{"compound": "MgTiO3", "space_group": "P4mm", "system": "at 15 GPa", "method": "PBE+U", "remark": "doubtful", "harmonic average of the effective mass of holes over crystal directions [m_0]": 1.436}